[DFT (r2SCAN)] Mg/W co-doped orthorhombic Pbcn HfO₂ with 3.12% Mg and 3.12% W on the cation sites, stress-free, one quasi-random Hf30MgWO64 cell (remark: not checked against measurements): shortest edge of the pseudocubic cell = 4.893 Å, middle edge of the pseudocubic cell = 5.214 Å, longest edge of the pseudocubic cell = 5.736 Å
[HISS] SiO₂ on Si₀.₅Ge₀.₅(001) with the in-plane lattice parameter of the Si₀.₅Ge₀.₅ fixed to that of Si, Si dangling bond (backed by two Si and one Ge, a centre of the Pb family) with added F near the interface, 0.9 Å into the Si0.5Ge0.5 from interface 1 (remark: one site in one model; one charge is only metastable; a lower structure may be missing; the passivant doesn't stay bonded at the defect; the defect moves or rebonds away from this site; its rebonding leaves an atom further out short of a bond; the same calculation in HSE06 missed its lab check): transition level above valence band of Si0.5Ge0.5 (0/-1) = 2.63 eV
[rev-vdW-DF2 on r2SCAN+rVV10 geometries] single Cl₂ molecule + free-standing monolayer h-BN with an 16-atom, four-ring pyrene-shaped pore and 10 rim atoms each terminated by one H, the relaxed defect's two sides differ, and one is called the upper (remark: r2SCAN+rVV10 missed its lab check on the few such cases measured; bonds of the sheet break open; the molecule pulls one of the sheet's atoms from its place; HCl comes free of the sheet; one such state, which may not be the lowest): energy relative to the free gas (dissociated) = -2.39 eV
[DFT (PBEsol)] Mg/W co-doped rocksalt AlN with 25% Mg and 8.33% W on the cation sites, stress-free, one quasi-random Al32Mg12W4N48 cell (remark: the same calculation in r2SCAN+rVV10 missed its lab check): energy relative to the wurtzite phase = -3.1 meV per formula unit
[hybrid DFT (HSE06)] zircon-type HfSiO₄, substitutional Cu impurity at the Hf site (Cu_{Hf}), charge 0, spin 3/2, about Cs symmetry, nucleus: Si with 4 O at 1.57 to 1.67 Å, 3.49 Å from the atom with the most spin (remark: a lower, rearranged state exists; the ground state is unsure; the isotropic part lacks core polarization): isotropic ²⁹Si hyperfine coupling a = 9.48 MHz, axial ²⁹Si hyperfine coupling b (A∥ = a + 2b) = -0.24 MHz
[rev-vdW-DF2] reaction TaH2Cp2* → TaH2(Cp)* + (Cp)* on N-terminated ε-TaN(10-11): Ta-C distance in the transition state (breaking bond) = 3.27 Å, magnitude of the transition state's imaginary frequency (rigid slab) = 109 cm-1, net Bader charge on the adsorbate in the transition state = -0.42 e, zero-point correction to the forward barrier = -0.02 eV
[r2SCAN+rVV10] amorphous phase of La₂Si₂O₇, reaction La-O + H2S → La-SH + H-O of one molecule with one La-O bond, at one 2.41 Å bond picked for a low transition state, with the attacked La bonded to 7 O, and the leaving O to 1 Si and 2 La at angles of 97° and 121° to the bond (remark: this method missed its lab check on reaction energies; a learned potential made the glass; other bonds change too; the search is unsure in glasses with a metal; the attacked bond doesn't fully break): reaction energy (from the free gas and the empty glass, negative if favourable) = -0.76 eV
[HSE06 on r2SCAN+rVV10 geometries] GaN (wurtzite), Zn content 8.33% and Ti content 8.33% of cation sites, (0001) film at -2% biaxial strain, one quasi-random Ga40Zn4Ti4N48 cell, lowest unconstrained path found for polarization reversal in 48 formula units: computed band gap (at the transition state) = 2.92 eV
[ωB97X-D3(BJ)] metathesis reaction WH₃(O)Cl + BH₃ → WH₄(O) + BH₂Cl in the gas phase: W-Cl distance (reacting bond in the first reactant) = 2.27 Å, W-Cl Mayer bond order (reacting bond in the first reactant) = 1.09, Hirshfeld charge on the W in the first reactant = 0.56 e, B-H distance (reacting bond in the second reactant) = 1.20 Å, B-H Mayer bond order (reacting bond in the second reactant) = 0.98, Hirshfeld charge on the B in the second reactant = 0.18 e
[r2SCAN+rVV10] α-cristobalite SiO2(101) with 4.9 single silanols per nm², band of the rock of CH3 bonded to N (mixed with the antisymmetric N-C stretch of CH3 bonded to N; the lower in wavenumber of 2 such; 10 modes per cell) at the reacting site after the step Al-O-H* + Hf(NMe2)4 → Al-O-Hf(NMe2)3* + HNMe2 (earlier: AlMe3 monomer binds at O-H and loses Me as CH4, then H2O replaces the grafted group's Me with OH, releasing CH4 (twice)), 1.6 nm² cell (remark: not checked against measurements; the product may have lower forms): infrared intensity (per cell, field normal to the surface) = 33 km/mol
[PBEsol on HSE06 geometries] zircon-type ZrSiO₄, oxygen divacancy (V_{O}–V_{O}), charge -3, spin 1/2, about C1 symmetry, nucleus: Zr with 6 O at 2.20 to 2.68 Å and 1 Zr at 3.09 Å, with the most spin (remark: hardly checked against measurements for such a metal; the orbital term is left out, and may be large; the isotropic part lacks core polarization): axial ⁹¹Zr hyperfine coupling b (A∥ = a + 2b) = 14.2 MHz
[transition-state theory on PBEsol] single Ta adatom on Rh(111) with both in-plane lattice constants reduced by 3% (remark: not checked against measurements): rate per path of hopping in the easiest direction (25 °C) = 4.3e+06 s⁻¹, rate per path of hopping in the easiest direction (100 °C) = 6.1e+07 s⁻¹, rate per path of hopping in the easiest direction (250 °C) = 1.3e+09 s⁻¹, rate per path of hopping in the easiest direction (400 °C) = 6.8e+09 s⁻¹